DFT results

Q: What does HSEsol give for CaAg2Si2 (space group I4/mmm)?
A: The mean atomic volume is 18.6 Å^3/atom.

Q: What does r2SCAN give for orthorhombic TlAlNP (space group Pmc21)?
A: The mean atomic volume is 18.2 Å^3/atom.

Q: What does HSEsol give for monoclinic CdInGaSe2Te2 (space group C2) (external pressure of 4 GPa)?
A: The computed lowest direct band-gap energy E_dir is 1.848 eV.

Task: estimate the HSE06 result for Sc2S3 (space group Immm) (on the lattice of Sc2Se3).
Answer: computed lowest direct band-gap energy E_dir 2.839 eV
Experimentally, unstrained Sc2S3 (Fddd) has a band gap of 2.8 eV.